Task: estimate the SevenNet-0 (machine-learned potential) result for a substitutional Ge impurity at the Pd site in kotulskite (PdTe) (on 1 of 16 sublattice sites).
Answer: substitution energy 0.70 eV

Q: What does DFT-HSE06 give for a neutral missing Sb atom in Ti10Al3Sb3 (P-62m) (supercell of 32 atoms)?
A: The DOS near E_F (about ±0.4 eV) is 0.625 states/eV per atom.